First-principles data

- TbBe2Si2 (I4/mmm, #139): r2SCAN (remark: 4f moments left out) net spin moment 0.00 Bohr magnetons per atom
- NaBH3 (R-3m, #166): r2SCAN net spin moment 0.00 Bohr magnetons per atom
- NbSe2I2 (P-1): HSE06+D3 net spin moment 0.00 Bohr magnetons per atom
- cubic CsSnBr3 (Pm-3m): r²SCAN+rVV10 net spin moment 0.00 Bohr magnetons per atom